First-principles data

| crystal | system | functional | remark | result |
|---|---|---|---|---|
| α-cristobalite SiO2(101) with 4.9 single silanols per nm² | C atom (in C9H27N3Sn; bonded to 3 H and N; one of 6 alike) of reacted Sn(iPr)(NMe2)3 (turned into C9H27N3Sn (with H2 from the slab, on O)), coverage 0.61 per nm² | r2SCAN ΔSCF on r2SCAN+rVV10 geometries | its lab check passed, but had no case like this; other products may be lower | C 1s core-electron binding energy (CEBE) from the adsorbate-free substrate's vacuum level on a scale anchored to one measured line 291.79 eV |
| amorphous HfO<sub>2</sub> surface with OH at an areal density of 6.7 nm⁻² | C atom (in C2F3O2; bonded to 3 F and C) of reacted CF3COOH (split into C2F3O2 (on Hf) and H (on O)), coverage 0.84 per nm² | PBEsol ΔSCF on r2SCAN+rVV10 geometries | its lab check passed, but had no case like this; one small patch, and a learned potential made the glass; other products may be lower | C 1s core-electron binding energy (CEBE) from the adsorbate-free substrate's vacuum level on a scale anchored to one measured line 297.07 eV |
| Si(100)-(2×1) with the dangling bond of every dimer atom saturated by one H | C atom (in C5H13O2Si; bonded to 3 H and O; one of 2 alike) of the adsorbed product of the step Si-H* + Si(nPr)(OMe)3 → Si-Si(nPr)(OMe)2* + MeOH, coverage 0.85 per nm² | PBEsol ΔSCF on r2SCAN+rVV10 geometries | its lab check passed, but had no case like this; the product may have lower forms | C 1s core-electron binding energy (CEBE) from the adsorbate-free substrate's vacuum level on a scale anchored to one measured line 290.79 eV |
| clean Ru(0001) surface | C atom (bonded to 2 H and 2 C) of intact adsorbed Si(nPr)Cl3, coverage 0.99 per nm² | RPBE ΔSCF on r2SCAN+rVV10 geometries | its lab check passed, but had no case like this; at best metastable, as a reacted form is lower | binding energy of the C 1s photoemission line (zero at the Fermi level, calibrated using one measured line) 285.00 eV |
| (110) surface of molybdenum with a 2×1 superstructure of oxygen in threefold hollows at half-monolayer coverage | C atom (bonded to 2 C and N) of intact adsorbed aniline, coverage 0.89 per nm² | PBEsol ΔSCF on r2SCAN+rVV10 geometries | its lab check passed, but had no case like this | binding energy of the C 1s photoemission line (zero at the Fermi level, calibrated using one measured line) 285.61 eV |